DFT results

- La2Y4Li5Ag (I4/mmm): r²SCAN average volume per atom 26.6 A^3/atom
- ScRh4Ga3 (R-3m), (10-10) surface, 5.0 Å film: PBEsol surface energy σ 2.01 J/m²
- Ca3Pd2Au (P4/mmm), (110) surface, 9.9 Å film: HSE06 workfunction 2.94 eV
- tetragonal NbTi (I4/mmm), (110) face, thickness t = 4.9 Å: PBEsol surface energy σ 2.08 J/m²
- MgSiO$_{3}$ post-perovskite, point defect Nb$_\text{Si}$, site fraction 1/12: HSE06 (remark: doubtful: two programs disagree under PBEsol) largest single-site spin moment (m$_{max}$) 0.514 Bohr magnetons
- hexagonal Sn$_{3}$NiRu$_{2}$Sc$_{3}$ (P$\bar{6}$2m): PBEsol electronic DOS in a window of about ±0.2 eV centered on the Fermi energy 0.637 states/eV per atom, G$_{VRH}$ 54.47 GPa, polycrystalline Young's modulus (Hill) 143.5 GPa, elastic modulus C$_{11}$ 208.6 GPa, elastic modulus C$_{12}$ 111.8 GPa, elastic modulus C$_{13}$ 99.10 GPa
- hexagonal Cu$_{4}$Ti$_{3}$Si$_{2}$ (P$\bar{6}$2m), (10$\bar{1}$0) face, thickness t = 20.9 Å: LDA workfunction 3.95 eV
- orthorhombic VAgCs$_{2}$S$_{4}$ (Fddd), (010) face, thickness t = 10.5 Å: HISS theoretical energy gap 2.08 eV
- tetragonal Ag$_{4}$Lu (I4/m), (110) face, thickness t = 9.4 Å: HSE06 theoretical energy gap 0.00 eV
- orthorhombic Ga$_{2}$IrZr (Cmcm), (110) face, thickness t = 7.7 Å: N12 theoretical energy gap 0.00 eV
- Ba2SH2 (P-3m1), (10-11) surface, 10.2 Å film: HSE06 ionisation energy 3.70 eV
- ScZrIn (P63/mmc), Sn substituting for In, 1 in 12: PBEsol (remark: doubtful: the cells may differ in a second way, such as a distortion that only some of them made, so their differences needn't come from the stated change) electronic DOS in a window of about ±0.4 eV centered on the Fermi energy 1.175 states/eV per atom
- hexagonal Zn$_{6}$Cu$_{6}$Mg (P6/mmm), (10$\bar{1}$1) face, thickness t = 3.8 Å: r²SCAN surface energy σ 1.31 J/m²
- HfSb2 (I4/mcm), (101) surface, 4.5 Å film: HSE06 electronic DOS in a window of about ±0.2 eV centered on the Fermi energy 0.584 states/eV per atom
- CuS2 (R-3m), (10-10) surface, 8.4 Å film: r²SCAN+D3(BJ)-ATM (remark: doubtful: the cells may differ in a second way, such as a distortion that only some of them made, so their differences needn't come from the stated change) surface energy σ 0.57 J/m²
- monoclinic ZrCu$_{2}$Na$_{2}$S$_{4}$ (C2/m), (001) face, thickness t = 13.0 Å: PBEsol surface energy σ 0.32 J/m²
- Sc5MoN6 (C2/m), (010) surface, 4.7 Å film: r²SCAN+SOC workfunction 2.34 eV
- monoclinic Al$_{3}$Ga$_{2}$InP$_{6}$ (C2), (100) face, thickness t = 11.7 Å: HSE06 ionisation energy 6.07 eV
- tetragonal Sc$_{3}$Y$_{5}$ (P4mm), neutral point defect Sc$_\text{i}$, 32-atom simulation cell, Sc-rich chemical potentials: HSE06 (remark: doubtful: it includes the strain energy of another functional's geometry) E$_{form}$ 1.12 eV
- tetragonal ZnAg$_{2}$Ca$_{3}$ (P4/mmm), (101) face, thickness t = 6.9 Å: LDA (remark: doubtful) electronic DOS in a window of about ±0.2 eV centered on the Fermi energy 0.534 states/eV per atom
- monoclinic CdMgS$_{2}$ (Cm): r²SCAN average volume per atom 23.9 A^3/atom
- orthorhombic Al$_{2}$GaCuIr$_{2}$Ti$_{3}$ (Amm2), (010) face, thickness t = 12.4 Å: PBEsol workfunction 4.44 eV
- tetragonal InMgBa$_{4}$ (P4/mmm): PBEsol E$_{form}$ -0.19 eV/atom
- tetragonal La$_{4}$SrTe$_{5}$ (I4/mmm), neutral point defect Sr$_\text{i}$, vs. pure elements, 30 atoms/cell: r²SCAN E$_{form}$ 4.18 eV